monoclinic CoGe was studied in rVV10, where its average volume per atom equals 13.7 A^3/atom.
Within PET-MAD-S 1.6 (machine-learned potential), Bi2CoZr3Hf3 (No. 189) (under biaxial strain of +0.5% in the (0001) plane) is found to have an energy difference ΔE with respect to the unstrained lattice of 0.654 meV/atom and an average in-plane normal stress (+ tensile, − compressive) of 0.961 GPa.
Al3InSTe5 (No. 8) (P = 4.5 GPa) was studied in hybrid DFT (HSE06), where its calculated minimum vertical band gap equals 1.080 eV and its m_h* (harmonic average over directions) equals 0.848 m₀.
Within DFT (PBEsol), BaLi2GeS4 (P-42c) is found to have a ρ_calc of 3.157 g/cm³, an average nearest-neighbor distance ⟨d_NN⟩ of 2.414 Å, an a-axis length of 6.369 Å and a cell parameter along the c axis of 9.131 Å. When BaLi2GeS4 (tetragonal, I-42m) is measured, the density is 3.303 g/cm³ (calculated from X-ray cell).
Within DFT (PBEsol), GaCdSbS (No. 160) (under biaxial strain of -1.5% in the (11-20) plane) (remark: doubtful: the gap is so narrow that the bands may be crossed or inverted) is found to have a calculated minimum vertical band gap of 0.052 eV.
HgPbZnCdS4 (Cm) was studied in BEEF-vdW, where its average volume per atom equals 27.0 A^3/atom.
Within HSE06+D3, C4H4N2O3 (No. 2) (P = 3 GPa) is found to have a distance from N to its farthest first-shell neighbor of 1.036 Å and a volume change of -10.64 %.
Al2In4P3Sb2As (No. 146) was studied in DFT (PBEsol), where its calculated E_g equals 0.00 eV.
CsMg2Pb2As3 (Pmmm) was studied in DFT (PBEsol), where its average DOS within approximately ±0.2 eV of the Fermi level equals 0.154 states/eV per atom.
Within DFT (r2SCAN), Ta4HfC3N (No. 8) (uniaxially strained by +1% along [100]) is found to have an a-axis length of 10.07 Å, a length of lattice vector b of 4.441 Å, a cell parameter along the c axis of 7.085 Å, a ρ_calc of 14.21 g/cm³, an average nearest-neighbor distance ⟨d_NN⟩ of 2.156 Å and a min. Ta–1NN distance of 2.124 Å.
Within PBEsol+DMFT, Mn3N2 (No. 139) (remark: not the ground state) is found to have a maximum long-time d-shell magnetic moment in the paramagnetic phase of 3.716 μB and a max. instantaneous d moment of 3.888 μB.
Within TASK, Al2CoIr (No. 123) (using the IrCoGa2 cell parameters) is found to have an average DOS within approximately ±0.2 eV of the Fermi level of 0.237 states/eV per atom, a Fermi-surface average of v_F of 5.908 10⁵ m/s, a spin polarisation in the vicinity of the Fermi level of 48.80 % and a largest single-site spin moment (m_max) of 0.583 μB.
TiCaGe2O7 (No. 5) was studied in vdW-DF-C09 (remark: doubtful: it includes the strain energy of another functional's geometry), where its formation enthalpy equals -2.46 eV atom⁻¹.
Within LDA+SOC, CrF3 (No. 221) is found to have an average DOS within approximately ±0.2 eV of the Fermi level of 0.656 states/eV per atom, a largest single-site spin moment (m_max) of 3.092 μB and a maximum absolute m_orb over all atomic sites of 0.109 μB. As measured, CrF3 (R-3c) has an ordered moment of 3 μB (for Cr, 4.2 K).
C4H7BrClNS2 (No. 9) was studied in DFT (PBEsol), where its m_h* (harmonic average over directions) equals 2.331 m₀.
Cr2VTiN4 (No. 47) (P = 6 GPa) was studied in DFT (r2SCAN), where its average DOS within approximately ±0.2 eV of the Fermi level equals 0.565 states/eV per atom, its spin polarisation in the vicinity of the Fermi level equals 53.75 % and its largest single-site spin moment (m_max) equals 2.750 μB.